formula, system, theory, remark, result
COOH adsorbed on ethylbenzene-precovered Mo(110) (1.7 PhEt/nm²), "1.75 nm² cell, PhEt: ethylbenzene", optB88-vdW//rev-vdW-DF2, the same calculation in rev-vdW-DF2 missed its lab check on clean surfaces; the search may have missed a lower arrangement of the layer, "ΔEf (vs. H2O(g), CH4(g), H2(g)) 0.32 eV"
clean TiN(100) surface, "bis(ethylcyclopentadienyl)ruthenium adsorbed on a full inhibitor layer of benzenethiol (bound by PhSH → C6H5S* + ½ H2; 2.8 per nm²), 1.78 nm² cell", transition-state theory on optB88-vdW//r²SCAN+rVV10, not checked against measurements; with estimated vibrations, "Ea(molecular desorption, 250 °C) in the Arrhenius rate law 0.88 eV; log10 of the first-order rate constant for molecular desorption in s⁻¹ at 150 °C 7.7; log10 of the first-order rate constant for molecular desorption in s⁻¹ at 250 °C 9.7; log10 of the first-order rate constant for molecular desorption in s⁻¹ at 350 °C 11.1"
HfO2 in the orthorhombic Pbcn structure with 6.25% Gd on the cation sublattice and 1.56% charge-compensating vacancies on the O sublattice, "stress-free, one quasi-random Hf30Gd2O63 cell", HSE06 on r²SCAN+rVV10 geometries, not checked against measurements, relative energy (polar Pca2_1 phase = 0) 29.5 meV per formula unit
amorphous Ga-Zn oxide (Ga:Zn = 1:2), "O atom (bonded to 1 Ga and 2 Zn; to 1 Ga and 3 Zn without the defect; 2.79 Å from the defect) at an O vacancy holding one H (charge -1; as H on metal; the missing O was bonded to 4 Zn; nearest metals Zn at 1.6 Å, Zn at 1.8 Å, Zn at 1.9 Å, Zn at 2.1 Å and Zn at 2.9 Å)", LAK on r²SCAN geometries, "such values missed their lab check; a learned potential made the glass; it may ionize in a larger cell; metals trap two of the electrons, and in HSE06 such forms are almost never as stable as charge +1", ¹⁷O NMR quadrupolar coupling parameter C_Q 4.00 MHz
amorphous Ga-Zn oxide (Ga:Zn = 2:1), "O vacancy holding one H (charge 0; as H on metal; the missing O was bonded to 3 Ga; nearest metals Ga at 1.7 Å, Ga at 1.7 Å, Ga at 2.0 Å, Ga at 3.3 Å and Zn at 3.4 Å)", HSE06 on r²SCAN geometries, not checked against measurements; a learned potential made the glass; this form is never the stable one in HSE06, "standard deviation of the full EPR spectrum due to In, Ga and H hyperfine splittings 125.1 mT; standard deviation of the full EPR spectrum due to In, Ga and H hyperfine splittings excluding the largest-contributing nucleus 17.9 mT; spin PR (fraction of the ~170-atom supercell) 0.027"
gaseous IrO(OH), name: hydroxooxoiridium, ωB97X-D3(BJ), -, Hirshfeld charge of the iridium atom 0.21 e; Hirshfeld charge of the monatomic O ligand on the Ir center -0.18 e; Hirshfeld charge on the OH ligand -0.03 e
gaseous MoF2⁻, "sextet, anion of: molybdenum difluoride", ωB97M-V//ωB97X-D3(BJ), "the doublet is spin-contaminated, so the true gap may differ much; a ground state's spin is unsure", sextet-to-doublet electronic energy change 0.53 eV
OH-terminated amorphous Al2O3 (7.2 OH nm⁻²), "reaction O-H* + MoCl5 → O-MoCl4* + HCl at a full inhibitor layer of HCOOH (bound by HCOOH + OH* → CHO2* + H2O; 4.5 per nm²), 1.11 nm² cell, gas at 10 Pa", transition-state theory on rev-vdW-DF2//r²SCAN+rVV10, not checked against measurements; an unconfirmed saddle; one patch of a glass that a learned potential made; other bonds change too; the slab has a lower form; with estimated vibrations, "Ea(from adsorbed state, 400 °C) in the Arrhenius rate law 2.27 eV; log10(k/s⁻¹) from the adsorbed state at 400 °C -3.8; log kb (base 10, backward reaction, s⁻¹) at 400 °C 7.0; log10 of the reactive uptake coefficient at 400 °C -13.6"